crystal & symmetry & method & result \\
\hline
K2Pd2Se & I4/mmm & DFT-r2SCAN & calculated density 4.74 g cm⁻³; E$_{hull}$ (compound itself excluded from the hull) 301 meV atom⁻¹; cohesive energy per atom 2.96 eV/atom \\
Br$_{3}$MgZr & C2/m & DFT-r2SCAN & maximum magnetic moment on an individual atom 0.29 μ_B; μ_0M_s 0.00 T; FM stabilisation energy against the most favourable competing order -11 meV per magnetic atom \\
O$_{9}$SbTa$_{3}$ & Pnma & DFT-r2SCAN & magnetic moment per atom 0.00 Bohr magnetons per atom \\
B$_{2}$CdO$_{5}$Sr (100) & C2/c & DFT-r2SCAN & E$_{surf}$ 0.83 J/m^2 \\